Computed values

## reaction MoOCl4(g) + 4 Zn(C2H5)2(g) → Mo(s) + 4 Zn(C2H5)Cl(g) + 7/2 C2H4(g) + CO(g) + 3 H2(g)
ωB97M-V with measured sublimation enthalpies results
remark: this method missed its lab check
reaction enthalpy ΔH at T = 298 K: -1.19 eV

## reaction Ru(Me-amd)2(CO)2(g) + Si2H6(g) → Ru(s) + 2 SiH3N(C(CH3)(NCH3))(CH3)(g) + 2 CO(g), Me-amd: N,N'-dimethylacetamidinate
CCSD(T) with measured sublimation enthalpies results
reaction enthalpy ΔH at T = 298 K: -0.09 eV

## reaction Ir(EtCp)(chd)(g) + 69/4 O2(g) → Ir(s) + 13 CO2(g) + 17/2 H2O(g), chd: 1,3-cyclohexadiene
ωB97M(2) with measured sublimation enthalpies results
remark: the same calculation in ωB97M-V missed its lab check
reaction enthalpy ΔH at T = 298 K: -74.19 eV

## reaction Rh(CH2CHCHCH2)Cp(g) + 5/6 chd(g) → Rh(s) + 3/2 C6H6(g) + CpH(g) + 4/3 H2(g), chd: 1,3-cyclohexadiene
ωB97M-V with measured sublimation enthalpies results
remark: this method missed its lab check
reaction enthalpy ΔH at T = 298 K: -1.29 eV